{"compound": "fluorine-on-oxygen substitutional defect in amorphous indium-gallium-zinc oxide (In:Ga:Zn molar ratio of 2:2:1)", "system": "on a threefold O site with In neighbors at 2.04, 2.06 and 2.07 Å in the pristine host, Fermi energy at the conduction band edge, with respect to ½F₂ and ½O₂", "method": "HSE06 (relaxed in HSE06)", "remark": "a learned potential made the glass; not checked against measurements; one site in one model", "E^f (q = +1) [eV]": -0.86, "E^f (q = -1) [eV]": 0.39}
{"compound": "polar orthorhombic (Pca21) ZrO₂ with Ce on 6.25% of the cation sites", "system": "(001) film, -2% biaxial strain, Zr₃₀Ce₂O₆₄ SQS cell, homogeneous polarization switching via the tetragonal phase", "method": "DFT-r2SCAN", "remark": "the same calculation in r2SCAN+rVV10 missed its lab check; real films switch at far lower fields", "ideal coercive field from the steepest point of the switching energy profile, forward [MV/cm]": 9.2, "theoretical intrinsic coercivity from the steepest slope of the polarization-reversal path, backward [MV/cm]": 8.7}
{"compound": "gas-phase reaction CrO2Cl2 + H2O → CrO2Cl(OH) + HCl", "method": "ωB97M(2)//PBE0-D3(BJ)", "remark": "not checked against measurements", "ΔH(298 K) of reaction [kJ/mol]": 28.8}
{"compound": "Ir(acac)(CO)₂/SiH₄ thermal ALD process for Ir on Ir(111)", "system": "doses: 10 Pa for 2 s then 100 Pa for 10 s, with 5 s purges, acac: acetylacetonate", "method": "a mean-field microkinetic model on RPBE//rev-vdW-DF2 (worse than guessing on published processes)", "remark": "this model missed its lab check; the model has no sink for the precursor's carbon, so any that stays limits growth; no growth of Ir, with solid Si favoured; that may be false, as this functional puts deposition too far uphill", "net Ir atom uptake per ALD cycle at 200 °C [atoms/nm²]": 0.00, "net Ir atom uptake per ALD cycle at 300 °C [atoms/nm²]": 0.00, "net Ir atom uptake per ALD cycle at 400 °C [atoms/nm²]": 0.00}
{"compound": "pristine Mo(110)", "system": "reaction Ru(EtCp)2 → C14H17Ru* + H* (by C-H scission; Ru(EtCp)2 = bis(ethylcyclopentadienyl)ruthenium) at a full inhibitor layer of butanal (bound by butanal → C4H7O* + ½ H2; 5.9 per nm²), supercell area of 1.54 nm²", "method": "r²SCAN+rVV10", "remark": "the inhibitors move aside, over an unknown barrier", "C–H distance between the reacting atoms in the transition state [Å]": 1.61, "H–Mo distance between the reacting atoms in the transition state [Å]": 1.83, "C–Mo distance between the reacting atoms in the transition state [Å]": 2.43}
{"compound": "Mg-doped polar orthorhombic HfO₂ (Pca2₁) with Mg on 6.25% of cation sites and charge-compensating vacancies on 3.12% of O sites", "system": "(001) growth plane, 0% biaxial strain, disorder represented by a single quasi-random Hf₃₀Mg₂O₆₂ supercell", "method": "r²SCAN+rVV10", "density [g/cm³]": 10.037, "effective frequency of the polar phonons [cm-1]": 305}
{"compound": "amorphous InGaZnO4 of low density (5.24 g/cm³)", "system": "In atom (with a share of the trapped electrons; neighbours O at 2.06, 2.21, 2.23, 2.31 and 2.33 Å; nearest metal In at 2.74 Å; 2.71 Å from the defect) at interstitial H (charge -1; as a hydroxyl; nearest metals Zn at 2.6 Å, In at 2.7 Å, In at 2.7 Å, Ga at 3.0 Å and Ga at 3.3 Å)", "method": "HSE06 ΔSCF on r²SCAN geometries", "remark": "not checked against measurements; a learned potential made the glass; metals trap two of the electrons, and in HSE06 such forms are almost never as stable as charge +1; includes a lasting rearrangement of the glass; without the cell's charged background, about 0.2 eV higher per unit of positive charge", "In 3d core-level shift (CLS) from the mean In binding energy in the pristine film [eV]": -0.52}
{"compound": "gaseous RuOI2", "system": "name: diiodooxoruthenium", "method": "ωB97M-V//ωB97X-D3(BJ)", "remark": "a ground state's spin is unsure", "multiplicity of the most stable spin state": 1}
{"compound": "amorphous In-Zn oxide (In:Zn = 1:1)", "system": "O atom (bonded to 1 In and 4 Zn; 3.81 Å from the defect) at an O vacancy holding two H (charge +2; as one H on metal and a hydroxyl; the missing O was bonded to 3 In and 1 Zn; nearest metals Zn at 1.9 Å, In at 2.2 Å, In at 2.2 Å, In at 2.7 Å and Zn at 3.3 Å)", "method": "DFT-r2SCAN", "remark": "not checked against measurements; a learned potential made the glass; the structure isn't a minimum in HSE06; without the cell's charged background, about 0.2 eV higher per unit of positive charge; with the core hole its sign may differ", "initial-state O 1s core-level binding energy shift relative to the O average in the defect-free film [eV]": -0.13, "initial-state ΔBE(O 1s) vs. the same atom without the defect [eV]": 0.24}
{"compound": "O interstitial in 1:1:2 (In:Ga:Zn) amorphous In-Ga-Zn oxide", "system": "site relaxing to an O–O peroxide dimer in the 0 charge state, with neighbors Ga at 1.94 Å and Zn at 1.98 and 2.24 Å on one end, Zn at 2.09 and 2.22 Å on the other", "method": "DD-PBE0", "remark": "a learned potential made the glass; not checked against measurements, and a related check on crystals missed; a single hole may be bound too weakly; one site in one model", "defect correlation energy U_eff [eV]": -0.94}
{"compound": "zinc blende InP", "space_group": "F4̄3m, #216", "system": "N_P center, defect conc. 1E20/cm³, charge 0", "method": "HSE06 (partly with r²SCAN force constants) + T-matrix and Boltzmann transport", "remark": "the same calculation in r2SCAN missed its lab check", "average mass-only phonon-defect scattering rate at 0.5 THz [ns⁻¹]": 0.00097, "average mass-only phonon-defect scattering rate at 1 THz [ns⁻¹]": 0.018, "average mass-only phonon-defect scattering rate at 1.5 THz [ns⁻¹]": 0.14, "average mass-only phonon-defect scattering rate at 2 THz [ns⁻¹]": 0.76, "average mass-only phonon-defect scattering rate at 3 THz [ns⁻¹]": 0.70}
{"compound": "pair of neutral Al and W atoms in vacuum", "system": "lowest electronic state found, classical scattering, repulsive part of the potential, vs. center-of-mass energy", "method": "scalar-relativistic CCSD(T)", "remark": "not checked against measurements", "elastic momentum-transfer cross section Q_m at 100 eV [Å²]": 3.92, "elastic momentum-transfer cross section Q_m at 300 eV [Å²]": 2.37}